{"formula": "RuPd intermetallic", "sg": "P-3m1", "xc": "DFT-PBEsol", "ΔE_f [eV atom⁻¹]": 0.04}
{"formula": "In2Ga2As2PSb", "sg": "Cmm2", "xc": "hybrid DFT (HSE06)", "ΔE_f [eV atom⁻¹]": -0.32}
{"formula": "CaGeIn4O8", "sg": "R3m", "xc": "PBEsol+D3(BJ)", "remark": "doubtful: it includes the strain energy of another functional's geometry", "ΔE_f [eV atom⁻¹]": -1.81}
{"formula": "Ba4Cl3FAt4", "sg": "I-42m", "xc": "r2SCAN+rVV10+SOC", "ΔE_f [eV atom⁻¹]": -2.51}
{"formula": "Li2CdGeSe4", "sg": "I-42m", "xc": "DFT-PBEsol", "ΔE_f [eV atom⁻¹]": -0.64}
{"formula": "lutetium osmium silicide LuOsSi3", "sg": "I4mm", "xc": "DFT-PBEsol", "ΔE_f [eV atom⁻¹]": -0.57}
{"formula": "lutetium scandium indium nitride LuSc2InN", "sg": "P4/mmm", "xc": "AM05", "ΔE_f [eV atom⁻¹]": -1.22}
{"formula": "AgCuHgSiSe4", "sg": "I-4", "xc": "DFT-PBEsol", "ΔE_f [eV atom⁻¹]": -0.25}
{"formula": "Na2HgSnSSe3", "sg": "Cm", "xc": "r2SCAN+rVV10", "remark": "doubtful: it includes the strain energy of another functional's geometry", "ΔE_f [eV atom⁻¹]": -0.73}
{"formula": "Pb4S6SeTe", "sg": "R3m", "xc": "DFT-PBEsol", "ΔE_f [eV atom⁻¹]": -0.13}
{"formula": "Cd2Mg3ZnS6", "sg": "P1", "xc": "DFT-PBEsol", "ΔE_f [eV atom⁻¹]": -1.06}
{"formula": "Mg4La2ZnHg3 intermetallic", "sg": "Amm2", "xc": "PET-OMat-S (machine-learned potential)", "ΔE_f [eV atom⁻¹]": -0.34}
{"formula": "dry ice (carbon dioxide)", "xc": "DFT (LDA)", "ΔE_f [eV atom⁻¹]": -1.44}
{"formula": "Ti2N2Se", "sg": "P-3m1", "xc": "hybrid DFT (HSE06)", "remark": "doubtful: it includes the strain energy of another functional's geometry", "ΔE_f [eV atom⁻¹]": -1.45}
{"formula": "LiInSeS", "sg": "I212121", "xc": "r2SCAN+rVV10", "remark": "doubtful: it includes the strain energy of another functional's geometry", "ΔE_f [eV atom⁻¹]": -1.10}
{"formula": "CuAg intermetallic", "sg": "P6/mmm", "xc": "optB86b-vdW", "ΔE_f [eV atom⁻¹]": 0.25}
{"formula": "Ti2TaVC2", "sg": "Cm", "xc": "AM05", "ΔE_f [eV atom⁻¹]": -0.57}
{"formula": "RePt8 intermetallic", "sg": "I4/mmm", "xc": "AM05", "remark": "doubtful: it includes the strain energy of another functional's geometry", "ΔE_f [eV atom⁻¹]": -0.05}
{"formula": "Ta2WCN2", "sg": "Amm2", "xc": "DFT-PBEsol", "ΔE_f [eV atom⁻¹]": -0.94}
{"formula": "barium silver germanide BaAg2Ge2", "sg": "I4/mmm", "xc": "r2SCAN-L", "ΔE_f [eV atom⁻¹]": -0.35}
{"formula": "indium copper hafnium selenide InCuHfSe3", "sg": "Cmcm", "xc": "optB86b-vdW", "remark": "doubtful: it includes the strain energy of another functional's geometry", "ΔE_f [eV atom⁻¹]": -0.81}
{"formula": "TiWSSe3", "sg": "P3m1", "xc": "MACE-MPA-0 (machine-learned potential)", "remark": "doubtful: it includes the strain energy of another functional's geometry", "ΔE_f [eV atom⁻¹]": -0.71}
{"formula": "zirconium tantalum niobium germanide ZrTaNb2Ge2", "sg": "P4mm", "xc": "r2SCAN-L", "ΔE_f [eV atom⁻¹]": -0.47}
{"formula": "Hf2GaP", "sg": "P63/mmc", "xc": "r2SCAN-L", "ΔE_f [eV atom⁻¹]": -0.84}